{"formula": "rhombohedral Ru3Cu3Al2", "sg": "R-3m", "case": "keeping the Ag3Cu3Al2 lattice", "xc": "DFT-PBE", "density of electronic states g(E) within roughly 0.2 eV on either side of the Fermi level [states/eV per atom]": 0.886}
{"formula": "tetragonal NbSi4C5", "sg": "I-4m2", "case": "+1% strain along [001], no Poisson relaxation", "xc": "GFN1-xTB (tight binding)", "density of electronic states g(E) within roughly 0.2 eV on either side of the Fermi level [states/eV per atom]": 0.450, "total energy per atom referenced to zero strain [meV/atom]": 0.938, "σ_uniaxial (tensile > 0) [GPa]": 2.717}
{"formula": "cubic NbP", "sg": "Fm-3m", "xc": "DFT-PBE", "density of electronic states g(E) within roughly 0.2 eV on either side of the Fermi level [states/eV per atom]": 0.701, "avg. Fermi velocity vF [10⁵ m/s]": 6.958}
{"formula": "AuGa", "sg": "Cmmm", "xc": "DFT-r2SCAN", "density of electronic states g(E) within roughly 0.2 eV on either side of the Fermi level [states/eV per atom]": 0.249}